First-principles data

## polar orthorhombic (Pca21) Hf0.25Zr0.75O2 with Ge on 6.25% of the cation sites, stress-free, one quasi-random Zr23Hf7Ge2O64 cell, single domain, axis 1 the long one and 3 along the polarization as counted from fluorite
HSE06 results
remark: not checked against measurements
elastic constant C<sub>44</sub>: 81 GPa
elastic constant C<sub>55</sub>: 48 GPa
elastic constant C<sub>66</sub>: 95 GPa

## alpha-Al<sub>2</sub>O<sub>3</sub> (R-3c, #167), P<sub>Al</sub>, defect charge -3, electron spin 1/2, point symmetry ~C1
HSE06 results
remark: this charge is never the stable one
total spin population on the Al atoms: 0.07 electrons
total spin population on the O atoms: 0.36 electrons
total spin population on the P atoms: 0.58 electrons

## reaction Al(N(CH3)2)* + H* → Al* + HN(CH3)2* on Al-terminated Al3Ta(110)
r²SCAN+rVV10//rev-vdW-DF2 results
remark: the same calculation in rev-vdW-DF2 missed its lab check; a lower minimum lies just before the saddle
reaction barrier referenced to the separately adsorbed reactants: 1.09 eV

## [Ta(C<sub>3</sub>H<sub>2</sub>O<sub>4</sub>)(OH)<sub>3</sub>(H<sub>2</sub>O)] (solvent: water), distorted octahedral, singlet, ligand bound by 2 carboxyl O; ligand, in any protonation state: malonate
B3LYP-D4/C-PCM with no outer waters results
shortest Ta–ligand bond distance among the carboxyl O donors: 2.039 angstrom
Ta–O(ligand carboxyl) bond length (max.): 2.050 angstrom
shortest Ta–OH bond length: 1.905 angstrom
Ta–OH bond length (max): 1.910 angstrom
length of the Ta–O(aqua) bond: 2.288 angstrom

## AlH<sub>3</sub>Cl(ads) → AlH<sub>3</sub>(ads) + Cl(ads) on RhAl(110) with mixed Al/Rh termination
rev-vdW-DF2 results
d<sub>TS</sub>(Al-Cl), breaking bond: 4.34 angstrom
imaginary frequency of the transition state (magnitude, rigid slab): 85 cm^-1
net Bader charge of the adsorbate at the transition state: 0.18 e
ZPE correction to E<sub>a</sub>,fwd: -0.04 eV

## amorphous TiO2, reaction Ti-O + NH3 → Ti-NH2 + H-O of one molecule with one Ti-O bond, at one 1.92 Å bond picked as typical, with the attacked Ti bonded to 6 O, and the leaving O to 3 Ti at angles of 97° and 155° to the bond
r²SCAN+rVV10 results
remark: this method missed its lab check on reaction energies; a learned potential made the glass; other bonds change too; the search is unsure in glasses with a metal; the attacked bond doesn't fully break
ΔG<sub>r</sub> (T = 25 °C, p<sub>i</sub> = 1 bar for every gas): 1.72 eV
ΔG<sub>r</sub> (T = 400 °C, p<sub>i</sub> = 1 bar for every gas): 2.38 eV
ΔG<sub>r</sub> (T = 900 °C, p<sub>i</sub> = 1 bar for every gas): 3.22 eV

## hydroxylated m-ZrO<sub>2</sub>(-111) slab carrying 4.5 bridging OH per nm², reaction BuPO3H2* → BuPO3H2 at a full inhibitor layer of butylphosphonic acid (bound by BuPO3H2 + OH* → PC4H10O3* + H2O; 4.5 per nm²), cell footprint 1.33 nm²
r²SCAN+rVV10 results
remark: this method missed its lab check on layers' densities and losses
reaction energy after desorption of the gaseous product: 2.29 eV

## gaseous WO2(OMe)2⁺, doublet, cation of: dimethoxodioxotungsten
ωB97X-D3(BJ) results
shortest center-to-ligand W-O distance: 1.678 angstrom
center-to-ligand d<sub>max</sub>(W–O): 1.864 angstrom
smallest O–W–O bond angle: 102 °
θ<sub>max</sub>(O–W–O): 111 °

## wurtzite Ga<sub>0.75</sub>Sc<sub>0.25</sub>N containing 16.7 at.% indium relative to total cations, stress-free, Ga<sub>28</sub>Sc<sub>12</sub>In<sub>8</sub>N<sub>48</sub> SQS supercell, one configuration, monodomain
r2SCAN results
remark: not checked against measurements
piezoelectric tensor element e33: 1.41 C m⁻²
piezoelectric tensor element e31: -0.51 C m⁻²
piezoelectric tensor element e15: -0.27 C m⁻²
e<sub>31</sub>,f: -1.16 C m⁻²

## non-crystalline SiO<sub>2</sub> carrying 4.1 Si-CH<sub>3</sub> terminations per nm² of surface, Hf atom (bonded to 4 F, and to 2 O of the surface) of intact adsorbed HfF4, adsorbed at a surface density of 0.69 × 10¹⁴ per cm²
r²SCAN+rVV10 results
remark: one small patch, and a learned potential made the glass
smallest bond length d(Hf–F): 1.90 angstrom
maximum bond distance r<sub>max</sub>(Hf–F): 1.94 angstrom
minimum adsorbate–substrate bond length d(Hf–O): 2.40 angstrom
longest adsorbate–surface Hf–O bond: 2.44 angstrom
height z (z = 0 at the top heavy atom of the adsorbate-free surface): -0.1 angstrom

## aqueous cleavage of the Al-O bond of Al(OH)2(H2O)-OSi(OH)3 (a cluster model of a silicate of Al) by acid hydrolysis with H3O⁺, microsolvated by 3 additional H2O, c(etchant) = 1 mol/L, bond hydrolysis
PBE0-D3(BJ)/SMD//B3LYP-D4 results
remark: this method missed its lab check; the metal has fewer neighbors than in many solids, so may react far more easily than its film; the metal may hold too few waters; ωB97M-V's barriers on metals are below measured ones; forms with a further bridge, which can be much lower, were left out
ΔG‡(25 °C, largest rise from reactants or any earlier minimum): 36.0 kJ/mol
log₁₀(k<sub>TST</sub>/s⁻¹) per bond (25 °C, [etchant] = 1 M): 6.5

## rock salt MgO, Nb<sub>Mg</sub>, net charge +3 per defect, number density 1 x 10^20/cm^3, scattering by free charge carriers excluded
r²SCAN + T-matrix and Boltzmann transport results
remark: this method missed its lab check on dopants that give free carriers; the defect's scattering is probably a little low
mean defect-induced phonon scattering rate at 2 THz: 1.1 ns⁻¹
mean defect-induced phonon scattering rate at 3 THz: 7.3 ns⁻¹
mean defect-induced phonon scattering rate at 4 THz: 56 ns⁻¹
mean defect-induced phonon scattering rate at 6 THz: 180 ns⁻¹
mean defect-induced phonon scattering rate at 8 THz: 160 ns⁻¹
mean defect-induced phonon scattering rate at 12 THz: 230 ns⁻¹

## non-crystalline Si<sub>3</sub>N<sub>4</sub> with surface concentrations [NH<sub>2</sub>] = 4.3 nm⁻² and [NH] = 4.3 nm⁻², etch step (*N)3Si(NH2) + HF(g) → (*N)3SiF + NH3(g) (HF replacing NH2, with a neighbouring group of the surface as the proton's relay), reacting Si initially has N nearest neighbors at 1.73, 1.73, 1.79 and 1.79 Å and loses its bond to the one at 1.73 Å, 1.16 nm² cell
r²SCAN+rVV10 results
remark: one patch of a glass that a learned potential made; one site of one small amorphous model; the surface is metastable, as it has a lower form
pre-reaction highest occupied energy level of the slab with respect to vacuum: -4.52 eV
vacuum-aligned LUMO level of the starting slab: -0.78 eV

## clean Ru(0001) vs. a-Si<sub>3</sub>N<sub>4</sub> bearing 4.3 NH<sub>2</sub>/nm² and 4.3 NH/nm², initial uptake of bis(ethylcyclopentadienyl)ruthenium after the inhibitor aniline (100 Pa; a layer with a one-molecule gap in each cell wherever it stays), precursor pressure of 10 Pa
transition-state theory on r²SCAN+rVV10 (no better than guessing on published processes) results
remark: this method missed its lab check on sticking probabilities; first steps on ideal surfaces, not a film's selectivity; one patch of a glass that a learned potential made; the slab has a lower form; this approach missed its lab check on selectivity; uptake on Ru(0001) may be too high; uptake on Si3N4 is rough
decadic logarithm of the uptake rate ratio r(Ru(0001))/r(Si<sub>3</sub>N<sub>4</sub>) at 150 °C: 24.2
decadic logarithm of the uptake rate ratio r(Ru(0001))/r(Si<sub>3</sub>N<sub>4</sub>) at 250 °C: 20.6
decadic logarithm of the uptake rate ratio r(Ru(0001))/r(Si<sub>3</sub>N<sub>4</sub>) at 350 °C: 18.1

## CoSi2 (Fm-3m), randomly placed interstitial H atoms, 12.1 per 100 lattice sites
PBEsol results
remark: not fully relaxed
RMS atomic displacement from lattice sites: 0.11 angstrom
largest principal strain against the perfect crystal at equal volume (in any cell, uncertain by up to 2 points): 1.3 %
mean coordination number (CN) of an interstitial with Si atoms: 3.9
mean coordination number (CN) of an interstitial with Co atoms: 1

## gas-phase EI fragmentation pathway Sb(OH)<sub>3</sub> + e⁻ → [Sb(OH)<sub>2</sub>]⁺ + OH + 2e⁻
r²SCAN-D4//ωB97X-D3(BJ) results
remark: not checked against measurements
minimum energy thermochemically required for the reaction at 0 K: 11.17 eV

## gaseous OsMe4, name: tetramethylosmium
binary-encounter-Bethe (BEB) theory on Hartree-Fock orbitals with an ωB97M-V threshold results
remark: not checked against measurements; Hartree-Fock's electronic state may differ from DFT's
Maxwell-averaged electron ionisation rate coefficient ⟨σv⟩ at T<sub>e</sub> = 2 eV: 1.2e-15 m³/s
Maxwell-averaged electron ionisation rate coefficient ⟨σv⟩ at T<sub>e</sub> = 3 eV: 6.6e-15 m³/s
Maxwell-averaged electron ionisation rate coefficient ⟨σv⟩ at T<sub>e</sub> = 5 eV: 3.3e-14 m³/s
Maxwell-averaged electron ionisation rate coefficient ⟨σv⟩ at T<sub>e</sub> = 10 eV: 1.5e-13 m³/s

## gas-phase EI fragmentation pathway GaH(OH<sub>2</sub>) + e⁻ → [GaH]⁺ + H<sub>2</sub>O + 2e⁻
r²SCAN-D4//ωB97X-D3(BJ) results
remark: not checked against measurements
minimum energy thermochemically required for the reaction at 0 K: 8.65 eV

## star-C4 adsorbed on Mo(110), star-C4: three bare carbon atoms around a fourth
rev-vdW-DF2 results
remark: this method missed its lab check
ΔE<sub>form</sub> (ref. CH<sub>4</sub>(g) and H<sub>2</sub>(g)): 5.70 eV

## SiC (P6<sub>3</sub>mc, #186), (0001) cleavage through a layer of interstitial H, 4H phase, planar H concentration 12.2 at./nm², i.e. 1 per primitive surface unit cell, electrically neutral cell, plane spacing d = 1.89 Å at the cut, Si termination facing C termination
HSE06 on r²SCAN geometries results
remark: not checked against measurements; may depend on the slab's thickness; the guests by themselves already part the crystal
change in relaxed work of separation per H atom (bulk-to-surface segregation energy, negative if embrittling): -3.65 eV
relaxed (W<sub>sep</sub> − W<sub>sep</sub>,pure)/W<sub>sep</sub>,pure: -98.8 %
energy per unit cross-sectional area to cleave into two relaxed surfaces: 0.090 J/m2

## a-InGaZnO<sub>4</sub> (cooling rate 3 K/ps), O atom (bonded to 1 Ga and 2 Zn; 3.39 Å from the defect) at interstitial H (charge +1; as a hydroxyl; nearest metals Ga at 2.3 Å, Zn at 2.4 Å, Zn at 2.5 Å, Ga at 2.6 Å and Zn at 3.2 Å)
HSE06 on r²SCAN geometries results
remark: such values missed their lab check; a learned potential made the glass
¹⁷O quadrupolar coupling constant C_Q: 3.90 MHz

## rutile TiO<sub>2</sub> with 1 Ti replaced by Si in a supercell of 8 formula units, (101)-oriented film, in-plane lattice fixed to that of SnO<sub>2</sub>, space group P1, axes as in undistorted rutile, single-domain state at 0 K, strain held fixed
PBEsol results
remark: the same calculation in r2SCAN+rVV10 missed its lab check; the cell is polar, so this may be a frozen ferroelectric's response; undoped rutile TiO2 comes out much too soft
lowest principal static k-value: 45.0
second-largest principal static dielectric constant: 65.3
largest principal static dielectric constant: 92.9

## clean (110)-oriented RuAl surface, Cl atom (in Cl3OW; bonded to W) of reacted WOCl4 (split into Cl3OW (on Al and Ru) and Cl (on Al and Ru)), adsorbed at a surface density of 1.00 × 10¹⁴ per cm²
PBEsol ΔSCF on r²SCAN+rVV10 geometries results
remark: not checked against measurements; other products may be lower
Cl 2p3/2 binding energy shift relative to Cl bonded to W in gas-phase WOCl<sub>4</sub> (work function of the adsorbate-free surface added): -2.59 eV

## HfO<sub>2</sub>:Sn (Pca2₁, Sn on 12.5% of cation sites), no applied stress, one quasirandom Hf<sub>28</sub>Sn<sub>4</sub>O<sub>64</sub> supercell, lowest-energy route found for polarity inversion of 32 f.u., path unconstrained
PBEsol results
remark: not checked against measurements; the saddle is unconfirmed
ferroelectric switching barrier: 47.7 meV per formula unit